Calculated properties

AlN (aluminum nitride), Hf<sub>Al</sub>-Ca<sub>Al</sub>, charge +1, spin 1/2, about C1 symmetry, nucleus: Al with 4 N at 1.85 to 1.94 Å, 1.94 Å from the atom with the most spin by HSE06 (remark: the isotropic part lacks core polarization) -> principal ²⁷Al hyperfine value (smallest in size) -18.8 MHz, principal ²⁷Al hyperfine value (middle in size) -21.0 MHz, principal ²⁷Al hyperfine value (largest in size) -21.9 MHz
α-alumina (space group #167), Cu<sub>i</sub>-Ga<sub>Al</sub>, charge 0, spin 1/2, about C3 symmetry, nucleus: Al with 6 O at 1.84 to 1.99 Å, 3.35 Å from the atom with the most spin, mean of 3 alike by HSE06 (remark: this charge is never the stable one; the isotropic part lacks core polarization) -> principal ²⁷Al hyperfine value (smallest in size) 3.71 MHz, principal ²⁷Al hyperfine value (middle in size) 4.06 MHz, principal ²⁷Al hyperfine value (largest in size) 4.88 MHz